Calculations on GeCl₄ adsorbed on α-quartz SiO₂(0001) with 9.7 × 10¹⁴ geminal silanols per cm² (adsorbed without dissociation, 0.70/nm²) with r²SCAN+rVV10 yield a shortest nonbonded distance from Ge of the adsorbed species to O of the substrate surface of 3.18 Å and a maximum adsorption-induced Ge–Cl bond length change of 0.009 Å.